Formula  Space group  System  Theory  Result
Rb2K3AuO2Te  Pmm2  -  GGA-PBEsol  Voigt–Reuss–Hill shear modulus 10.96 GPa; aggregate Young's modulus Y (VRH) 28.47 GPa; polycrystalline Poisson's ratio ν (Hill average) 0.299; longitudinal sound velocity v_l (polycrystalline) 3.141 km s⁻¹; S-wave velocity of the polycrystalline material 1.682 km s⁻¹
BaSr3S4  P4/mmm  -  PET-OMat-S (machine-learned potential)  Voigt–Reuss–Hill shear modulus 29.42 GPa; aggregate Young's modulus Y (VRH) 72.68 GPa; C11 82.84 GPa; C12 36.47 GPa; C13 17.93 GPa; C33 101.3 GPa
Sn2GeSi5  Pm  -  r²SCAN  Voigt–Reuss–Hill shear modulus 48.26 GPa; aggregate Young's modulus Y (VRH) 118.6 GPa; polycrystalline Poisson's ratio ν (Hill average) 0.229; theoretical Vickers hardness (H_v, empirical model) 7.288 GPa; longitudinal sound velocity v_l (polycrystalline) 5.916 km s⁻¹; S-wave velocity of the polycrystalline material 3.509 km s⁻¹
CdMg4S4Se  I-4m2  -  SevenNet-0 (machine-learned potential)  Voigt–Reuss–Hill shear modulus 19.20 GPa; aggregate Young's modulus Y (VRH) 51.27 GPa; C11 83.39 GPa; C12 27.77 GPa; C13 44.40 GPa; C33 66.67 GPa
Pb2CdS3  P-3m1  -  PET-OMat-S (machine-learned potential)  Voigt–Reuss–Hill shear modulus 20.52 GPa; aggregate Young's modulus Y (VRH) 54.99 GPa; C11 79.28 GPa; C12 45.26 GPa; C13 45.13 GPa; C33 87.25 GPa
Hg6SSe4Te  P3m1  -  PET-MAD-S 1.6 (machine-learned potential)  Voigt–Reuss–Hill shear modulus 13.31 GPa; aggregate Young's modulus Y (VRH) 36.40 GPa; C11 63.80 GPa; C12 39.13 GPa; C13 31.76 GPa; C33 78.95 GPa
Cd2STe  P3m1  -  PET-OMAD-S (machine-learned potential)  Voigt–Reuss–Hill shear modulus 11.95 GPa; aggregate Young's modulus Y (VRH) 33.08 GPa; C11 65.65 GPa; C12 39.42 GPa; C13 34.32 GPa; C33 79.68 GPa
LaGd3Y4Bi4  C2/m  -  SevenNet-0 (machine-learned potential)  Voigt–Reuss–Hill shear modulus 18.10 GPa; aggregate Young's modulus Y (VRH) 49.10 GPa; Γ-point frequency of the computational cell's topmost phonon branch 128.9 cm-1; mixing enthalpy with respect to I4/mmm LaYBi and I4/mmm GdYBi 6.034 meV/atom; polycrystalline Poisson's ratio ν (Hill average) 0.357; longitudinal sound velocity v_l (polycrystalline) 3.155 km s⁻¹
MnPb4  Im-3m  -  MACE-MPA-0 (machine-learned potential)  Voigt–Reuss–Hill shear modulus 7.32 GPa; aggregate Young's modulus Y (VRH) 20.39 GPa; C11 66.71 GPa; C12 14.65 GPa; C44 1.93 GPa; polycrystalline Poisson's ratio ν (Hill average) 0.394
NbRh2  P6_3/mmc  -  SevenNet-0 (machine-learned potential)  Voigt–Reuss–Hill shear modulus 24.32 GPa; aggregate Young's modulus Y (VRH) 70.45 GPa; C11 290.0 GPa; C12 246.4 GPa; C13 171.8 GPa; C33 296.2 GPa
GdSiO  C2/m  -  MACE-MPA-0 (machine-learned potential)  Voigt–Reuss–Hill shear modulus 66.33 GPa; aggregate Young's modulus Y (VRH) 167.3 GPa; polycrystalline Poisson's ratio ν (Hill average) 0.261; longitudinal sound velocity v_l (polycrystalline) 5.719 km s⁻¹; S-wave velocity of the polycrystalline material 3.251 km s⁻¹; Debye temperature (elastic) 412.4 K
CaLa2Te3  P-3m1  -  SevenNet-l3i5 (machine-learned potential)  Voigt–Reuss–Hill shear modulus 13.81 GPa; aggregate Young's modulus Y (VRH) 36.92 GPa; C11 55.32 GPa; C12 22.12 GPa; C13 34.04 GPa; C33 48.22 GPa
Na2GeBr4  Cmmm  -  GGA-PBEsol  Voigt–Reuss–Hill shear modulus 8.66 GPa; aggregate Young's modulus Y (VRH) 21.67 GPa; polycrystalline Poisson's ratio ν (Hill average) 0.252; longitudinal sound velocity v_l (polycrystalline) 2.705 km s⁻¹; S-wave velocity of the polycrystalline material 1.558 km s⁻¹
Sn2GeSiO8  C2/m  -  PET-MAD-S 1.6 (machine-learned potential)  Voigt–Reuss–Hill shear modulus 126.4 GPa; aggregate Young's modulus Y (VRH) 321.9 GPa; polycrystalline Poisson's ratio ν (Hill average) 0.273; longitudinal sound velocity v_l (polycrystalline) 8.030 km s⁻¹; S-wave velocity of the polycrystalline material 4.487 km s⁻¹; Debye temperature (elastic) 684.1 K
Mg3Zn2STe4  Cm  -  PET-MAD-S 1.6 (machine-learned potential)  Voigt–Reuss–Hill shear modulus 17.93 GPa; aggregate Young's modulus Y (VRH) 47.26 GPa; polycrystalline Poisson's ratio ν (Hill average) 0.318; longitudinal sound velocity v_l (polycrystalline) 3.978 km s⁻¹; S-wave velocity of the polycrystalline material 2.055 km s⁻¹; Debye temperature (elastic) 222.5 K
Ga5P4Sb  Imm2  -  GFN1-xTB (tight binding)  Voigt–Reuss–Hill shear modulus 34.98 GPa; aggregate Young's modulus Y (VRH) 89.21 GPa; polycrystalline Poisson's ratio ν (Hill average) 0.275; theoretical Vickers hardness (H_v, empirical model) 5.282 GPa; longitudinal sound velocity v_l (polycrystalline) 5.192 km s⁻¹; S-wave velocity of the polycrystalline material 2.892 km s⁻¹
CrMn2Ru  Fm-3m  -  MACE-MPA-0 (machine-learned potential)  Voigt–Reuss–Hill shear modulus 64.58 GPa; aggregate Young's modulus Y (VRH) 170.2 GPa; C11 207.4 GPa; C12 129.7 GPa; C44 90.79 GPa; polycrystalline Poisson's ratio ν (Hill average) 0.318
ZrTi2Se3H3I3  Cm  -  PET-OMAD-S+D3(BJ) (machine-learned potential)  Voigt–Reuss–Hill shear modulus 37.27 GPa; aggregate Young's modulus Y (VRH) 91.07 GPa; Γ-point frequency of the computational cell's topmost phonon branch 1132 cm-1; mixing enthalpy with respect to R3m ZrSeHI and R3m TiSeHI 9.352 meV/atom; polycrystalline Poisson's ratio ν (Hill average) 0.222
CsRbCa2Bi2  P4mm  -  GGA-PBEsol  Voigt–Reuss–Hill shear modulus 8.95 GPa; aggregate Young's modulus Y (VRH) 22.87 GPa; C11 35.11 GPa; C12 5.38 GPa; C13 11.84 GPa
CaZnIn5  P4/mmm  -  PET-MAD-S 1.6 (machine-learned potential)  Voigt–Reuss–Hill shear modulus 5.83 GPa; aggregate Young's modulus Y (VRH) 16.71 GPa; C11 48.11 GPa; C12 37.76 GPa; C13 35.32 GPa; C33 56.72 GPa
Zn5S2Se2Te  Imm2  -  GGA-PBEsol  Voigt–Reuss–Hill shear modulus 29.37 GPa; aggregate Young's modulus Y (VRH) 76.76 GPa; polycrystalline Poisson's ratio ν (Hill average) 0.307; longitudinal sound velocity v_l (polycrystalline) 4.549 km s⁻¹; S-wave velocity of the polycrystalline material 2.402 km s⁻¹
CsSiH3  P2_1/m  -  PET-OMAD-S (machine-learned potential)  Voigt–Reuss–Hill shear modulus 5.29 GPa; aggregate Young's modulus Y (VRH) 13.44 GPa; polycrystalline Poisson's ratio ν (Hill average) 0.271; longitudinal sound velocity v_l (polycrystalline) 2.448 km s⁻¹; S-wave velocity of the polycrystalline material 1.373 km s⁻¹; Debye temperature (elastic) 169.2 K
NaLaHf2O6  R3  -  GGA-PBEsol  Voigt–Reuss–Hill shear modulus 72.27 GPa; aggregate Young's modulus Y (VRH) 186.1 GPa; C11 278.6 GPa; C12 118.1 GPa; C13 90.74 GPa
B2Al5As4Sb3  R3m  -  GGA-PBEsol  Voigt–Reuss–Hill shear modulus 35.95 GPa; aggregate Young's modulus Y (VRH) 91.98 GPa; C11 110.9 GPa; C12 44.56 GPa; C13 40.75 GPa; C33 157.2 GPa
Ag3Pt4Zn  I4/mmm  -  PET-OMAD-S (machine-learned potential)  Voigt–Reuss–Hill shear modulus 52.79 GPa; aggregate Young's modulus Y (VRH) 144.4 GPa; C11 230.7 GPa; C12 170.5 GPa; C13 158.2 GPa; C33 210.6 GPa
CrAs2  P-6m2  -  PET-OMat-S+D3(BJ) (machine-learned potential)  Voigt–Reuss–Hill shear modulus 41.42 GPa; aggregate Young's modulus Y (VRH) 107.3 GPa; C11 94.18 GPa; C12 52.48 GPa; C13 74.79 GPa; C33 318.0 GPa
BaLaPd2As2  P-3m1  -  PET-OMat-S (machine-learned potential)  Voigt–Reuss–Hill shear modulus 25.00 GPa; aggregate Young's modulus Y (VRH) 67.01 GPa; C11 123.7 GPa; C12 78.89 GPa; C13 40.37 GPa; C33 88.11 GPa
LiBaZnF6  P312  -  GGA-PBEsol  Voigt–Reuss–Hill shear modulus 18.11 GPa; aggregate Young's modulus Y (VRH) 48.60 GPa; C11 71.86 GPa; C12 40.22 GPa; C13 39.38 GPa; C33 79.14 GPa
CaNi3Al2  P6/mmm  -  HSE  Voigt–Reuss–Hill shear modulus 69.79 GPa; aggregate Young's modulus Y (VRH) 172.9 GPa; C11 186.3 GPa; C12 54.22 GPa; C13 69.47 GPa; C33 244.2 GPa
InAu2Sb  R-3m  -  PET-OMAD-S (machine-learned potential)  Voigt–Reuss–Hill shear modulus 13.39 GPa; aggregate Young's modulus Y (VRH) 38.07 GPa; C11 125.9 GPa; C12 72.82 GPa; C13 70.64 GPa; C33 80.60 GPa
Na2Mg2SbAs  P4/nmm  2/2 superlattice  HSE  Voigt–Reuss–Hill shear modulus 19.16 GPa; aggregate Young's modulus Y (VRH) 48.05 GPa; C11 73.14 GPa; C12 5.87 GPa; C13 18.68 GPa; C33 60.12 GPa
Ga2AlPSb2  Imm2  -  PET-OMat-S (machine-learned potential)  Voigt–Reuss–Hill shear modulus 33.28 GPa; aggregate Young's modulus Y (VRH) 82.82 GPa; polycrystalline Poisson's ratio ν (Hill average) 0.244; theoretical Vickers hardness (H_v, empirical model) 5.025 GPa; longitudinal sound velocity v_l (polycrystalline) 4.629 km s⁻¹; S-wave velocity of the polycrystalline material 2.692 km s⁻¹